r2SCAN ΔSCF on r2SCAN+rVV10 geometries predicts that a Si atom (in Cl4Si2; bonded to 3 Cl and Si, and to N of the surface) of the adsorbed product of the step N-H* + N-Si(SiCl3)Cl2* → (N)2Si(SiCl3)Cl* + HCl (earlier: Si2Cl6 binds at N-H and loses Cl as HCl; SiCl3 = trichlorosilyl) on (0001) surface of β-Si3N4 with NH2 and NH coverages of 6.0 and 6.0 nm⁻² (θ = 0.67 nm⁻²) (remark: not checked against measurements; the product may have lower forms) has a core-level Si 2p3/2 binding-energy shift (relative to Si bonded to 3 Cl and Si in gaseous Si2Cl6) of -3.13 eV, an initial-state part of the Si 2p3/2 shift (relative to Si bonded to 3 Cl and Si in gaseous Si2Cl6) of -2.03 eV and a final-state (screening) part of the Si 2p3/2 shift (relative to Si bonded to 3 Cl and Si in gaseous Si2Cl6) of -1.10 eV. rev-vdW-DF2 gives gaseous Co(C12H20P)(acac) (C12H20P has SMILES CC(C)(C)c1ccc(C(C)(C)C)[p-]1) (from the crystal with space group P-1, 2 formula units per primitive cell) a dipole moment of 2.93 D, a mean Co-O bond length of 1.860 Å, a mean Co-P bond length of 2.334 Å and a mean Co-C bond length of 2.083 Å. harmonic transition-state theory on r2SCAN+rVV10//rev-vdW-DF2 predicts that the reaction HfCl2* + H* → HfCl* + HCl* on Si-terminated HfSi(210) (axes b < c < a) (remark: the same calculation in rev-vdW-DF2 missed its lab check on barriers; freeing the products takes more than this barrier; the saddle is mainly another motion than the bond's breaking; a reactant or product has no intact minimum) has a log10 of the forward rate constant in s⁻¹ (200 °C, per site at unit coverages) of -17.0, a log10 of the forward rate constant in s⁻¹ (300 °C, per site at unit coverages) of -11.5 and a log10 of the forward rate constant in s⁻¹ (400 °C, per site at unit coverages) of -7.6. optB88-vdW//r2SCAN+rVV10 gives isopropanol adsorbed on bare (100) face of TiN (supercell area of 1.16 nm²) (remark: not checked against measurements; its electronic state is in doubt) a molecular adsorption energy (negative if bound) of -0.92 eV. B2GP-PLYP-D3(BJ)//ωB97X-D3(BJ) predicts that the reaction ICN(g) + e⁻ → CN⁻(g) + I(g) (parent molecule: cyanogen iodide) (remark: not checked against measurements) has a thermochemical threshold energy at 0 K of -0.55 eV. r2SCAN meta-GGA gives a Zn atom (bonded to 4 O; 3.62 Å from the defect) at interstitial H (charge +1; as a hydroxyl; nearest metals Zn at 2.5 Å, In at 2.6 Å, Ga at 2.7 Å, In at 2.8 Å and Zn at 2.9 Å) in amorphous oxide with a metal composition of In:Ga:Zn = 1:1:4 (remark: not checked against measurements; a learned potential made the glass; without the cell's charged background, about 0.2 eV higher per unit of positive charge; with the core hole its sign may differ) an initial-state Zn 1s binding-energy shift (relative to its element's mean in the defect-free film) of -0.04 eV and an initial-state Zn 1s binding-energy shift (relative to the same atom without the defect) of 0.05 eV. RPBE//rev-vdW-DF2 predicts that adsorbed CH2C(O)CC(C)O on Mo(110) (remark: the same calculation in rev-vdW-DF2 missed its lab check) has a formation energy (against CH4(g), H2O(g) and H2(g)) of 6.98 eV. GGA-PBEsol predicts that substitutional Zn on the Ni site in nickel monoaluminide (NiAl) (Pm-3m) (remark: not checked against measurements) has a formation energy relative to that of Zn's most stable site (extreme Ni-rich limit, where a native defect costs no energy) of 1.73 eV, a formation energy relative to that of Zn's most stable site (extreme Al-rich limit, where a native defect costs no energy) of 0.00 eV and a formation energy relative to that of Zn's most stable site (chemical potentials midway between their two extremes) of 0.73 eV. ωB97M-V//ωB97X-D3(BJ) gives the gas-phase dissociation Ru(cod)(CO)⁻ → Ru(CO)⁻ + cod (cod: 1,5-cyclooctadiene) (remark: not checked against measurements) a dissociation energy at 0 K of 2.39 eV. r2SCAN meta-GGA predicts that an O atom (bonded to 1 In and 2 Ga at 1.81 to 2.15 Å) in low-density a-InGaZnO4 (ρ = 4.75 g/cm³) (defect-free, melt-quenched sample 1) (remark: such values missed their lab check; a learned potential made the glass) has a quadrupole coupling C_Q of ¹⁷O of 4.64 MHz and a field-gradient asymmetry η of 0.14. r2SCAN+rVV10 with HSE06 band edges gives the Si interstitial in cristobalite-like germanium(IV) selenide (I-42d) (dopant-favourable growth limit, μ_Si − μ_Si(elemental) = -0.67 eV) (remark: a lower state may be missing; not checked against measurements) a formation energy with Fermi level at valence band top (charge -4) of 11.23 eV and a formation energy with Fermi level in mid gap of 2.67 eV. HSE06 on r2SCAN+rVV10 geometries predicts that 2H-MoSe2:Nb (P63/mmc, 12.5% Mo-site substitution, [Nb] = 2.0×10²¹ cm⁻³) (layered bulk, periodic dopants (q = 0), undoped r2SCAN+rVV10 cell, w/o SOC) (remark: not checked against measurements) has an energy of the conduction valley at 0.25 of the way from K to H relative to the band edge (undoped host) of 0.171 eV, a change on doping in the energy of the conduction valley at 0.25 of the way from K to H relative to the band edge of 0.034 eV, a depth of the valence valley at K below the valence band edge (undoped host) of 0.274 eV and a change on doping in the depth of the valence valley at K below the valence band edge of 0.081 eV. DD-r2SCAN gives Re on Si's site in diamond cubic Si (Fd-3m) (net spin 1 μB at charge 0 and 0 μB at charge -1) (remark: such barriers missed their lab check, and real ones can be far lower) a classical capture barrier from the configuration-coordinate curves (electron capture at charge 0) of 1.93 eV, a Marcus capture barrier (electron capture at charge 0) of 2.03 eV and a Marcus capture barrier (hole capture at charge -1) of 0.71 eV. RPBE ΔSCF on r2SCAN+rVV10 geometries predicts that a C atom (in C5H5Ru; bonded to H, 2 C and Ru; one of 5 alike) of the adsorbed product of the step RuCp2 → Ru(C5H5)* + C5H5* on Cu(111) (clean surface) (θ = 1.14 nm⁻²) (remark: not checked against measurements; the product may have lower forms) has a core-level C 1s binding-energy shift (relative to C bonded to H, 2 C and Ru in gaseous RuCp2, after adding the adsorbate-free surface's work function) of -0.86 eV. r2SCAN-D4/SMD//B3LYP-D4 gives the aqueous cleavage of the Hf-O bond of Hf(OH)3-OY(OH)2(H2O) (a cluster model of doped or mixed HfO2) by water (pure-water hydrolysis, 3 explicit water molecules added) (remark: this method missed its lab check; includes the metal's uptake of water; the metal may hold too few waters; forms with a further bridge, which can be much lower, were left out) a Gibbs energy of the reactant complex relative to the separated reactants (25 °C) of -106.2 kJ/mol, a Gibbs energy of the transition state relative to the separated reactants (Hf-O breaks, 25 °C) of -52.5 kJ/mol and a Gibbs energy of the product complex relative to the separated reactants (25 °C) of -58.5 kJ/mol. scalar-relativistic MP2 predicts that an isolated pair of neutral Rb and Pd atoms (lowest electronic state found, relative to the separate atoms) (remark: not checked against measurements) has an interaction energy (0.45 Å apart) of 3473.8 eV, an interaction energy (0.5 Å apart) of 2493.4 eV, an interaction energy (0.6 Å apart) of 1398.3 eV, an interaction energy (0.7 Å apart) of 842.0 eV, an interaction energy (0.8 Å apart) of 516.5 eV and an interaction energy (0.9 Å apart) of 313.7 eV.